DFT results

tantalum niobium silicide (Ta₂NbSi₆) (C222, no. 21) | r2SCAN+rVV10 | density of states within about 0.2 eV of the Fermi level: 0.320 states/eV per atom
ordered PtGe₀.₅Si₀.₅ (Pmc2₁, no. 26), +3% biaxial strain in (001), no Poisson relaxation | PW91 | density of states within about 0.2 eV of the Fermi level: 0.283 states/eV per atom
NiFe intermetallic (P6̄m2, no. 187) | revPBE | density of states within about 0.2 eV of the Fermi level: 0.800 states/eV per atom | mean Fermi velocity: 3.554 10⁵ m/s | spin polarisation near the Fermi level: -55.73 % | largest spin moment on one atom: 2.459 μB [experiment: Fe0.5Ni0.5 (alloy, Fm-3m): ordered moment 2.54 μB (single crystal, for Fe, 300 K, disordered, neutron scattering)]
NaTiNBr (R3m, no. 160) | optB86b-vdW (remark: doubtful) | density of states within about 0.2 eV of the Fermi level: 0.326 states/eV per atom | spin polarisation near the Fermi level: 63.00 %
Li₂Pd intermetallic (P6/mmm, no. 191) | DFT (r2SCAN) | density of states within about 0.2 eV of the Fermi level: 0.226 states/eV per atom | mean Fermi velocity: 8.975 10⁵ m/s
FeAg intermetallic (R3̄m, no. 166), biaxially strained by +1.6% in the (101̄0) plane | DFT (r2SCAN) | density of states within about 0.2 eV of the Fermi level: 0.819 states/eV per atom | mean Fermi velocity: 4.182 10⁵ m/s | spin polarisation near the Fermi level: -67.19 % | largest spin moment on one atom: 3.126 μB
ReSTe (P-6m2), at 4 GPa | PBE+D3(BJ) | density of states within about 0.2 eV of the Fermi level: 0.726 states/eV per atom | spin polarisation near the Fermi level: 15.05 %
CuSbTe₂ (R3m, no. 160) | DFT (PBE) | density of states within about 0.2 eV of the Fermi level: 0.367 states/eV per atom | mean Fermi velocity: 3.623 10⁵ m/s
FeMn₃PtNi₃ intermetallic (P4̄m2, no. 115) | DFT (r2SCAN) | density of states within about 0.2 eV of the Fermi level: 0.542 states/eV per atom | spin polarisation near the Fermi level: -38.15 % | largest spin moment on one atom: 3.570 μB
vanadium tin selenide (VSnSe₄), 2D sheet, uniaxially strained by +1% along a shortest lattice vector | DFT (PBEsol) | density of states within about 0.2 eV of the Fermi level: 0.472 states/eV per atom | energy relative to the unstrained cell: 0.473 meV/atom | uniaxial stress, positive in tension: 0.388 N/m
Fe2Co3Ni3 (P-4m2), +2.25% biaxial strain in the (001) plane | revPBE | density of states within about 0.2 eV of the Fermi level: 0.715 states/eV per atom | spin polarisation near the Fermi level: -50.40 % | largest spin moment on one atom: 2.735 μB
hcp Ag | PBE+SOC | density of states within about 0.2 eV of the Fermi level: 0.283 states/eV per atom | mean Fermi velocity: 13.41 10⁵ m/s